{"compound": "bare (10-10) β-Si3N4", "system": "Hf atom (bonded to 4 N, and to N of the surface) of intact adsorbed Hf(NMe2)4, areal coverage of 0.76 per square nanometer", "method": "r2SCAN ΔSCF on r2SCAN+rVV10 geometries", "remark": "not checked against measurements; at best metastable, as a reacted form is lower; a bond of the surface opens; less sure for a transition metal in a compound", "initial-state part of the Hf 4f7/2 shift (relative to Hf bonded to 4 N in gaseous Hf(NMe2)4) [eV]": 3.50}